Computed values

| Compound | Symmetry | Method | Remark | Formation energy [eV/atom] |
|---|---|---|---|---|
| Ga₂AgSc | #225 | DFT-HSE06 | doubtful: it includes the strain energy of another functional's geometry | -0.31 |
| YLaCa₄N₄ | #10 | DFT (LDA) | doubtful: it includes the strain energy of another functional's geometry | -1.32 |
| In₄Se₃ | #166 | vdW-DF3-opt1 | - | -0.42 |
| Ga2AsBi | I-42d | r2SCAN+SOC | doubtful: it includes the strain energy of another functional's geometry | -0.19 |
| Mg₅S₃Te₂ | #119 | DFT-r2SCAN | - | -1.38 |
| Pt₃Zr₃Ge₂C | #119 | rev-vdW-DF2 | - | -0.48 |
| Co₃HfB | #221 | DFT-r2SCAN | - | -0.31 |
| GaRbGeBr₂Cl₄ | #5 | SCAN+rVV10 | - | -1.32 |
| In₄Cu₂SbAsTe₄ | #21 | DFT (LDA) | - | -0.21 |
| GeSn₂S₆ | #148 | r2SCAN+D3(BJ) | - | -0.51 |
| MgPb₃Se₂Te₂ | #160 | DFT-r2SCAN | - | -0.71 |
| Ag₃K₃Sb₂ | #166 | DFT-r2SCAN | - | -0.43 |
| Ga₅P₂Sb₃ | #44 | DFT-PBEsol | - | -0.19 |
| Mo₂WNbSi₈ | #47 | optB88-vdW | - | -0.23 |
| ScLaCa₂ | #99 | rMS-RPBEl | - | 0.09 |
| MnInP | #129 | DFT-HSE06 | - | 0.47 |